* Fm-3m HfN(100) on P-3m1 HfSe2(0001): r²SCAN+rVV10 with HSE06 band edges (remark: this method failed a lab check: a barrier's change between two metals on one substrate) electron barrier 0.145 eV, hole barrier 0.854 eV
* Ag (110)/IrP₃ (110) contact, lattice match 2: r²SCAN+rVV10 with HSE06 band edges (remark: this method failed a lab check: a barrier's change between two metals on one substrate) electron barrier 1.07 eV, hole barrier -0.372 eV
* MoP₂ (021)/MgAs₄ (100) contact: r²SCAN+rVV10 with HSE06 band edges (remark: this method failed a lab check: a barrier's change between two metals on one substrate) electron barrier 0.943 eV, hole barrier 0.460 eV
* Ag (110)/Cu₂HgSiS₄ (010) contact: r²SCAN+rVV10 with HSE06 band edges (remark: this method failed a lab check: a barrier's change between two metals on one substrate) electron barrier 0.232 eV, hole barrier 1.41 eV
* Al (111)/BaAl₂O₄ (10-10) contact, lattice match 2: r²SCAN+rVV10 with HSE06 band edges (remark: this method failed a lab check: a barrier's change between two metals on one substrate) electron barrier 1.32 eV, hole barrier 4.31 eV
* hexagonal C (0001)/hexagonal MoTe₂ (0001) contact: r²SCAN+rVV10 with HSE06 band edges (remark: this method failed a lab check: a barrier's change between two metals on one substrate) electron barrier 0.629 eV, hole barrier 0.580 eV
* P63/mmc Co(10-10) on C2/m Sc2Si2O7(110): r²SCAN+rVV10 with HSE06 band edges (remark: this method failed a lab check: a barrier's change between two metals on one substrate) electron barrier 1.77 eV, hole barrier 4.61 eV
* Ag(001) on Li3PO4(010) (lithiophosphate structure): r²SCAN+rVV10 with HSE06 band edges electron barrier 4.03 eV
* TaRu (101)/ZnWO₄ (010) contact: r²SCAN+rVV10 with HSE06 band edges (remark: this method failed a lab check: a barrier's change between two metals on one substrate) electron barrier 0.295 eV, hole barrier 4.05 eV
* Mo₂GaC (0001)/MnS (100) contact: r²SCAN+rVV10 with HSE06 band edges (remark: this method failed a lab check: a barrier's change between two metals on one substrate) electron barrier 0.935 eV, hole barrier 1.88 eV
* TiN (100)/BaZnO₂ (01-12) contact: r²SCAN+rVV10 with HSE06 band edges (remark: this method failed a lab check: a barrier's change between two metals on one substrate) electron barrier 0.514 eV, hole barrier 3.47 eV
* Ni₂Si/InGaAs₂ (001) stack: r²SCAN with HSE06 band edges (remark: this method failed a lab check: a barrier's change between two contacts on one III–V crystal; this method failed a lab check: a barrier's change between two nitrides or other such compounds on Si or Ge) electron barrier -0.0397 eV, hole barrier 0.559 eV
* Nb₂B₃ (010)/NaYS₂ (0001) contact: r²SCAN+rVV10 with HSE06 band edges (remark: this method failed a lab check: a barrier's change between two metals on one substrate) electron barrier 0.214 eV, hole barrier 2.97 eV
* YSi/GaSb (001) stack: r²SCAN with HSE06 band edges (remark: this method failed a lab check: a barrier's change between two contacts on one III–V crystal; this method failed a lab check: a barrier's change between two nitrides or other such compounds on Si or Ge) electron barrier 0.219 eV, hole barrier 0.318 eV
* Sn (110)/SiO₂ (100) (I-42d) contact: r²SCAN+rVV10 with HSE06 band edges (remark: this method failed a lab check: a barrier's change between two metals on one substrate) electron barrier 2.96 eV, hole barrier 4.86 eV
* monolayer WSSe (Se side down) on Cd(0001): r²SCAN+rVV10 with HSE06 band edges (remark: this method failed a lab check: a barrier's change between two contacts, against spectra) electron barrier 0.649 eV, hole barrier 1.28 eV
* Ag (100)/RbCl (100) contact: r²SCAN+rVV10 with HSE06 band edges (remark: this method failed a lab check: a barrier's change between two metals on one substrate) electron barrier 2.43 eV, hole barrier 3.87 eV
* Pm-3m MgAu(111) on P-421m BaTe3(101): r²SCAN+rVV10 with HSE06 band edges (remark: this method failed a lab check: a barrier's change between two metals on one substrate) electron barrier 0.858 eV, hole barrier 0.525 eV
* Sc₀.₆Al₀.₄O₁.₅–4H-SiC interface: r²SCAN with hybrid band edges (remark: a learned potential made the glass; this method failed a lab check: barrier for electrons) electron barrier 1.20 eV
* Pd₄S (110)/CdTe (110) contact: r²SCAN+rVV10 with HSE06 band edges (remark: this method failed a lab check: a barrier's change between two metals on one substrate) electron barrier 0.479 eV, hole barrier 0.812 eV
* Fm-3m TiN(100) on R-3m RbTmO2(10-14), fit 2: r²SCAN+rVV10 with HSE06 band edges (remark: this method failed a lab check: a barrier's change between two metals on one substrate; 4f levels left out) electron barrier 1.23 eV, hole barrier 3.89 eV
* Al (110)/cubic GaN (110) contact: r²SCAN+rVV10 with HSE06 band edges (remark: this method failed a lab check: a barrier's change between two metals on one substrate) electron barrier 0.701 eV, hole barrier 2.30 eV; vs lab value: Al on GaN: Schottky barrier for electrons 0.8 eV (n-type, chemically cleaned, air-exposed, SXPS), Schottky barrier for holes 2.5 eV (p-type, chemically cleaned, air-exposed, SXPS)
* amorphous Zr0.7Be0.3O1.7 on 4H-SiC: r²SCAN with hybrid band edges (remark: a learned potential made the glass; this method failed a lab check: barrier for electrons) electron barrier 0.634 eV
* Fm-3m Co(110) on I41/a CaWO4(112): r²SCAN+rVV10 with HSE06 band edges (remark: this method failed a lab check: a barrier's change between two metals on one substrate) electron barrier 1.08 eV, hole barrier 4.50 eV